{"compound": "Zr2Pd2Ag2InAl", "space_group": "P-4m2", "method": "r2SCAN", "lattice constant a [Å]": 4.616, "lattice parameter c [Å]": 6.700, "crystal density [g cm⁻³]": 8.758, "average distance from each atom to its closest neighbor [Å]": 2.817}